Computed values

- monoclinic zirconium oxide, defect pair of a fluorine atom occupying an oxygen lattice site and an yttrium atom occupying a zirconium lattice site, charge +1, spin 1/2, on the O site with 3 Zr at a mean 2.09 Å, about C1 symmetry, nucleus: Zr with 7 O at 2.06 to 2.27 Å, 4.3 Å from the atom with the most spin: PBEsol on HSE06 geometries e²qQ/h (⁹¹Zr) -32.1 MHz, spin density integrated over the atom's Voronoi cell -0.001 electrons